## amorphous InGaZnO4 of low density (5.53 g/cm³), O atom (neighbours Ga at 1.86 Å (which has 5 O), Zn at 2.08 Å (5 O), In at 2.25 Å (5 O); 3.36 Å from the defect) at an O vacancy holding one H (charge -1; as H on metal; the missing O was bonded to 3 In and 1 Ga; nearest metals Zn at 1.4 Å, In at 1.8 Å, In at 2.3 Å, Ga at 3.0 Å and Ga at 3.5 Å)
HSE06 ΔSCF on r2SCAN geometries results
remark: not checked against measurements; a learned potential made the glass; metals trap two of the electrons, and in HSE06 such forms are almost never as stable as charge +1; includes a lasting rearrangement of the glass; without the cell's charged background, about 0.2 eV higher per unit of positive charge
core-level O 1s binding-energy shift (relative to its element's mean in the defect-free film): -1.30 eV

## SiO2 on Si(001), added O atom (bonded to 1 H at 0.96 Å and 1 Si at 1.64 Å with an angle of 119°; 0.6 Å into the amorphous SiO2 from the interface) at a Si dangling bond (backed by three Si, a model of the Pb1 centre) with added OH (charge 0; 0.5 Å into the amorphous SiO2 from the interface) in a stack
HSE06 ΔSCF results
remark: atoms' shifts narrowly missed their lab check; one small model of the interface
core-level O 1s binding-energy shift (relative to the mean line inside the amorphous SiO2 without the defect): -1.14 eV